{"compound": "interstitial-type O defect near the boundary of non-crystalline HfO2 on non-crystalline In3GaZn2O8", "system": "5.1 Å deep in the a-HfO2 layer measured from interface 1, with bonds to 2 Hf and 1 O when charged 0, and to 3 Hf when charged -2", "method": "HSE06 hybrid DFT", "remark": "one site in one model; a metastable level; includes a wider rearrangement of the stack; this method missed its lab check; includes rebonding", "vertical defect level above the valence band edge of amorphous In3GaZn2O8, charge state -1 to -2 [eV]": 2.67, "lattice relaxation energy following the vertical -1 → -2 transition [eV]": 1.73, "vertical defect level above the valence band edge of amorphous In3GaZn2O8, charge state -2 to -1 [eV]": -0.32, "lattice relaxation energy following the vertical -2 → -1 transition [eV]": 1.26, "configuration coordinate displacement ΔQ for the -1/-2 transition [amu^½ Å]": 16.7}